Computed values

At the HSE06 level, the Si-P pair (SiIn–PIn) in cubic InP (F-43m) (lowest-energy configuration for each charge state) shows a ΔV_rel (q = +2, E_F = E_V) of -24.4 Å^3, a ΔV_rel (q = +2, E_F = E_C) of 4.0 Å^3, a (dE_f/dε_∥)_min over orientations, (001) biaxial strain, tension positive, q = +2, E_F = E_VBM of 68 meV/%, a maximum dE_f/dε over defect orientations for biaxial tensile strain in the (001) plane, q = +2, E_F at the VBM of 113 meV/%, a strain derivative of the defect formation energy for uniaxial stress along [110] (tensile strain positive), charge state +2, E_F at the VBM, minimum over defect orientations of -11 meV/% and a strain coefficient of the formation energy (tension positive) for uniaxial loading along [110] with free lateral relaxation, most positive over orientations, charge +2, Fermi level at E_V of 81 meV/%.

At the r2SCAN+rVV10 level, a free-standing (112) film of 8 cation layers cut from tetragonal (P42/nmc) HfO2 (indexed on a 3.6 × 3.6 × 5.2 Å cell, with 1 × (O added as a peroxide) on each face per 36 Å² cell) (remark: not checked against measurements) shows a magnitude of the vacuum potential step across the slab of 0.00 eV.